Calculations on Ti2ZrNbGe2Si6 [C222, No. 21] ((010) in-plane biaxial strain of -1.6%) with PW91 yield a density of electronic states g(E) within roughly 0.4 eV on either side of the Fermi level of 0.302 states/eV per atom.

Calculations on MnFePtNi9 [P4mm, No. 99] ((110) in-plane biaxial strain of -1.6%) with PBEsol yield a density of electronic states g(E) within roughly 0.4 eV on either side of the Fermi level of 1.100 states/eV per atom, a spin polarization near EF of -35.60 %, a largest atomic spin magnetic moment of 3.061 μB, an elastic strain energy of 8.507 meV atom⁻¹ and a direction-averaged in-plane stress σip (positive for tension) of -7.320 GPa.

Calculations on GeSiCSn [P3m1, No. 156] with LDA yield a density of electronic states g(E) within roughly 0.4 eV on either side of the Fermi level of 0.186 states/eV per atom.

Calculations on Pd7Se2 [P21/c, No. 14] ((010) in-plane biaxial strain of -2.4%) with PBE yield a density of electronic states g(E) within roughly 0.4 eV on either side of the Fermi level of 0.573 states/eV per atom.

With r2SCAN, we obtain for stage-1 rubidium graphite (-2.25% strain applied along the [010] axis) (remark: doubtful) a density of electronic states g(E) within roughly 0.4 eV on either side of the Fermi level of 0.174 states/eV per atom.

Calculations on CrSi4NbN6 [P-3m1] with PBEsol yield a density of electronic states g(E) within roughly 0.4 eV on either side of the Fermi level of 0.338 states/eV per atom, a spin polarization near EF of 35.04 % and a largest atomic spin magnetic moment of 2.758 μB.

Calculations on MgTa11Si8 [P4/m, No. 83] with PBE yield a density of electronic states g(E) within roughly 0.4 eV on either side of the Fermi level of 0.374 states/eV per atom.

With PBEsol, we obtain for stannite-type Cu2CoSiS4 (pressure: 10 GPa) a density of electronic states g(E) within roughly 0.4 eV on either side of the Fermi level of 0.432 states/eV per atom and a largest atomic spin magnetic moment of 1.709 μB.

Calculations on CdSn5Se6 [Cmm2] with r²SCAN+rVV10 yield a density of electronic states g(E) within roughly 0.4 eV on either side of the Fermi level of 0.127 states/eV per atom.

With PBEsol, we obtain for WHf2SiO8 [P3m1] (at 8 GPa) a density of electronic states g(E) within roughly 0.4 eV on either side of the Fermi level of 0.350 states/eV per atom.

Calculations on Hf2WTiO8 [C2/m, No. 12] ((010) in-plane biaxial strain of -0.8%) with PBEsol (remark: doubtful) yield a density of electronic states g(E) within roughly 0.4 eV on either side of the Fermi level of 0.536 states/eV per atom.

With PBE, we obtain for IrCo3Si8 [R-3m] (at 7.5 GPa) a density of electronic states g(E) within roughly 0.4 eV on either side of the Fermi level of 0.323 states/eV per atom.

With rev-vdW-DF2, we obtain for Ag5Cu2Al5 [P3m1, No. 156] (remark: doubtful) a density of electronic states g(E) within roughly 0.4 eV on either side of the Fermi level of 0.348 states/eV per atom.

With BLYP, we obtain for pyrite-type osmium ditelluride (remark: doubtful) a density of electronic states g(E) within roughly 0.4 eV on either side of the Fermi level of 0.129 states/eV per atom.

Calculations on Hf3WGe3Si5 [P2] with PBEsol yield a density of electronic states g(E) within roughly 0.4 eV on either side of the Fermi level of 0.281 states/eV per atom.

With r2SCAN, we obtain for ZrCo6Si2Ge4 [P-6m2, No. 187] a density of electronic states g(E) within roughly 0.4 eV on either side of the Fermi level of 0.537 states/eV per atom.

Calculations on B6N5Sb [Cm] with rev-vdW-DF2 yield a density of electronic states g(E) within roughly 0.4 eV on either side of the Fermi level of 0.078 states/eV per atom.

Calculations on TaNbC2 [P-3m1, No. 164] with SCAN yield a density of electronic states g(E) within roughly 0.4 eV on either side of the Fermi level of 0.309 states/eV per atom.

Calculations on Pt5Pd2NiSi8 [Pm] (+2.4% uniaxial strain along [010], other dimensions held) with r2SCAN yield a density of electronic states g(E) within roughly 0.4 eV on either side of the Fermi level of 0.264 states/eV per atom.

With LAK, we obtain for W3Nb3Co7 [R3m, No. 160] (in the W3Mo3Co7 lattice) a density of electronic states g(E) within roughly 0.4 eV on either side of the Fermi level of 1.026 states/eV per atom.

Calculations on Nb5V2C3N4 [Imm2] (+2.4% biaxial strain in the (001) plane) with PBE yield a density of electronic states g(E) within roughly 0.4 eV on either side of the Fermi level of 0.573 states/eV per atom.

With PBEsol, we obtain for Hf2NbGeO8 [C2/m] (remark: doubtful) a density of electronic states g(E) within roughly 0.4 eV on either side of the Fermi level of 0.172 states/eV per atom.

Calculations on Mo3NbS4Se4 [P3m1, No. 156] with r²SCAN+rVV10 yield a density of electronic states g(E) within roughly 0.4 eV on either side of the Fermi level of 0.186 states/eV per atom.

With r²SCAN+rVV10, we obtain for CaNaO2 [P4/mmm, No. 123] (remark: doubtful) a density of electronic states g(E) within roughly 0.4 eV on either side of the Fermi level of 1.069 states/eV per atom.